DFT results

1. α-Al2O3, nearest-neighbor N_O–Mg_Al pair, charge +3, spin 1/2, about C1 symmetry, nucleus: N with 2 O at 1.34 to 1.35 Å and 1 Mg at 2.11 Å, part of the defect and with the most spin: HSE06 hybrid DFT smallest-magnitude principal value of the ¹⁴N hyperfine tensor -0.38 MHz, principal component of A(¹⁴N) with the second-largest magnitude 1.24 MHz, largest-magnitude principal value of the ¹⁴N hyperfine tensor 122 MHz, core contribution to A_iso(¹⁴N) -40.0 MHz
2. interstitial hydrogen in amorphous indium zinc oxide (In:Zn = 1:2), sample #5 (156 atoms), Fermi level at the CBM, relative to ½H2: HSE06 hybrid DFT (remark: a learned potential made the glass; not checked against measurements; the trap may ionise in a larger cell; includes a lasting rearrangement of the glass) lowest formation energy over all sites for a hydroxyl next to two trapped electrons at charge -1 0.25 eV
3. ZnInGaO4 [R3m], Ir_Zn, modeled as ordered, charge state q = +3: r2SCAN meta-GGA minimum principal value of the onsite force-constant tensor Φii of the iridium atom 34.1 eV/Å², on-site IFC of Ir (intermediate axis) 48.2 eV/Å², on-site IFC of Ir (stiffest axis) 48.2 eV/Å²
4. EtSH adsorbed on GaN(0001), with three Cl for every four top Ga atoms, coverage 0.95 per nm², intact: ωB97M-V//r²SCAN+rVV10 (remark: not checked against measurements; the slab has an unscreened polarization field) adsorbate binding energy Eb (more negative = stronger binding) -0.32 eV
5. aqueous cleavage of the Si-Si bond of Si(OH)-Si at a corner of a ten-atom cage cut from silicon and capped with H, as on a (111) face (a cluster model of silicon) by F⁻ with NH4⁺, 3 additional explicit water molecules, 1 M preassociated etchant, associative pathway: r²SCAN-D4/SMD//B3LYP-D4 (remark: this method missed its lab check; the change with temperature is unreliable) base-10 logarithm of the per-bond Eyring rate in s⁻¹ at 80 °C and a pre-associated etchant concentration of 1 mol L⁻¹ 1.7
6. MgF2(110), ligand transfer F* + SiCl3(CH3) → Cl* + SiFCl2(CH3), which hands Cl to a top Mg atom (originally bonded to 5 F), 1.58 nm² cell: HSE06-D3(BJ)//r²SCAN+rVV10 (remark: not checked against measurements; the ligand ends on another atom) energy of the separated products relative to the most strongly bound state found 1.19 eV
7. inward diffusion of H at the Ru(10-11) surface, 1.5 H atoms/nm², from its most stable site up to 2.15 Å deep to that 2.15 to 4.3 Å deep, no tunneling: rev-vdW-DF2 + harmonic transition-state theory (remark: this method missed its lab check) lg(k/s⁻¹) at 200 °C 8.5, lg(k/s⁻¹) at 300 °C 9.3, lg(k/s⁻¹) at 400 °C 9.8
8. interstitial molecular N2 in amorphous In-Ga-Zn-O with In:Ga:Zn of 2:3:1, averaged over sites neighbouring voids: r²SCAN + transition-state theory (remark: a learned potential made the glass; not checked against measurements; a lower hop is often missed; one hop doesn't show how mobile it is) log10 of the lowest-barrier hop rate per second for N2 migration, charge 0, at 100 °C -15.4, log10 of the lowest-barrier hop rate per second for N2 migration, charge 0, at 250 °C -7.4, log10 of the lowest-barrier hop rate per second for N2 migration, charge 0, at 400 °C -2.9
9. H_O in a-InLaO (In:La = 5:1), site-averaged, Fermi level at the conduction band minimum (n-type limit), ½O2 and ½H2 references: r2SCAN meta-GGA (remark: a learned potential made the glass; not checked against measurements; some of its traps are shallow in r2SCAN, and may ionise in a larger cell) defect formation energy, q = -1 4.89 eV
10. initially clean Cu(110) surface with Br at a coverage of 8.4 × 10¹⁴ cm⁻², recoil ejection of Br from the surface, PKA: outermost Br with 2 Br–Cu bonds to the surface, direction: outward normal, cell: 0.72 nm², temperature: 0 K: r²SCAN+rVV10 on r²SCAN geometries (remark: the same calculation in r2SCAN missed its lab check on differences between elements' cohesive energies) ΔE for removal of neutral Br to infinity (all atoms frozen) 3.22 eV
11. a shorted capacitor of wurtzite Al0.67Sc0.33N (0001) between Mo(110) electrodes, 8 cation planes thick, ordered alloy with zigzag chains of the rarer cation, bcc Mo strained to fit the film, abrupt single-domain model, with Al in place of the metal of the electrode's first plane at its top interface: LDA on r²SCAN+rVV10 geometries (remark: not checked against measurements; an electrode reconstructed) interface-averaged electron Schottky barrier in the up-polarized state minus that in the down-polarized state 0.09 eV, Eup − E_down per unit area -0.04 J m⁻²
12. non-crystalline Ga-Zn oxide of metal composition Ga:Zn = 1:5, Zn atom (bonded to 4 O; 3.98 Å from the defect) at an O vacancy (charge 0; the missing O was bonded to 2 Ga and 1 Zn; nearest metals Ga at 1.6 Å, Ga at 1.8 Å, Zn at 2.5 Å, Zn at 3.0 Å and Zn at 3.4 Å): r2SCAN meta-GGA (remark: such values missed their lab check; a learned potential made the glass; the sign means little, as η is near 1) ⁶⁷Zn C_Q 7.7 MHz, EFG asymmetry parameter η 0.91